Calculated properties

Q: What does one-shot HSE06 on r2SCAN+rVV10 orbitals and geometries give for an unsupported (001) nanosheet comprising 5 cationic layers of orthorhombic Pca21-ZrO₂ (polar axis along c, clean surfaces, labeled by the as-cut polarization) (remark: not checked against measurements)?
A: The ΔE_bulk of the parent phase relative to the m-phase (P21/c) is 62.4 meV per cation.

Task: estimate the one-shot HSE06 on r2SCAN+rVV10 orbitals and geometries result for a free-standing (101) film of 2 cation layers cut from tetragonal (P42/nmc) HfO2 (indexed on a 3.6 × 3.6 × 5.2 Å cell, in-plane lattice relaxed, with areas as cut, bare) (remark: not checked against measurements).
Answer: ΔE_bulk of the parent phase relative to the m-phase (P21/c) 155.5 meV per cation

Task: estimate the LDA on r2SCAN+rVV10 geometries result for a free-standing (101) slab of tetragonal (P42/nmc) Hf₀.₅Zr₀.₅O₂ with 5 cation layers (hkl relative to a 3.6 Å × 3.6 Å × 5.2 Å cell, alternating Hf and Zr cation planes, each surface covered with 2 H₂O per 45 Å² cell) (remark: not checked against measurements).
Answer: ΔE_bulk of the parent phase relative to the m-phase (P21/c) 84.7 meV per cation